Computed values

HSE06 hybrid DFT predicts that La12AgCu11O36 (space group P-1) has a ΔEf of -1.96 eV/atom.